First-principles data

1. (10-11) HfFe6Ge6 surface in P6/mmm, no. 191, 3.8 Å thin film: PBEsol (remark: not the ground state) average nearest-neighbor distance ⟨dNN⟩ 2.371 Å, height difference between the highest and lowest nuclei in the film 4.465 Å, shortest nearest-neighbor distance 2.304 Å
2. CdZnO2 in P3m1, (11-20) surface, 8.4 Å film: PBEsol average nearest-neighbor distance ⟨dNN⟩ 1.980 Å, height difference between the highest and lowest nuclei in the film 7.155 Å, shortest nearest-neighbor distance 1.863 Å
3. 1T-stannic selenide, 2D sheet, 3 layers thick: PBE+D3(BJ) average nearest-neighbor distance ⟨dNN⟩ 2.726 Å, thickness between the outermost atoms 15.24 Å, mean interlayer distance 6.024 Å
4. PdNiSi2, (010) slab, film thickness ~12 Å, plane indexed on the ordered lattice, Ru replacing the outermost Pd atoms: PBEsol average nearest-neighbor distance ⟨dNN⟩ 2.296 Å, thickness between the outermost atoms 10.59 Å, substituent–host nearest-neighbor distance in the film 2.287 Å
5. Nb (columbium), (110) surface, 9.4 Å thin film: PBE average nearest-neighbor distance ⟨dNN⟩ 2.766 Å, height difference between the highest and lowest nuclei in the film 6.801 Å, shortest nearest-neighbor distance 2.766 Å
6. (100) InGaAlSb3 surface in Imm2, no. 44, 11.1 Å thin film: PBEsol average nearest-neighbor distance ⟨dNN⟩ 2.679 Å, height difference between the highest and lowest nuclei in the film 9.608 Å, shortest nearest-neighbor distance 2.615 Å
7. AlN (aluminium nitride) in Fm-3m, no. 225, (001) surface, 10.1 Å thin film: PBEsol average nearest-neighbor distance ⟨dNN⟩ 2.012 Å, height difference between the highest and lowest nuclei in the film 8.177 Å, shortest nearest-neighbor distance 1.997 Å
8. IrGe, (001) slab, around 9 angstroms thick, outermost germanium swapped out for lead: PBEsol average nearest-neighbor distance ⟨dNN⟩ 2.491 Å, thickness between the outermost atoms 9.384 Å, substituent–host nearest-neighbor distance in the film 2.799 Å